DFT results

According to HSE06 (partly with r2SCAN force constants) + T-matrix and Boltzmann transport, arsenic at the indium position (AsIn) in indium gallium zinc oxide (ZnInGaO$_{4}$) in R3m, No. 160 (chemically ordered cell with 1 × 10²⁰ neutral defects per cm³, at 300 K within the relaxation time approximation) (remark: the same calculation in r2SCAN missed its lab check; the real, disordered material conducts heat much less well) has a phonon frequency (below which 50% of the heat is carried) of 1.5 THz and a phonon mean free path (below which 50% of the heat is carried) of 230 nm.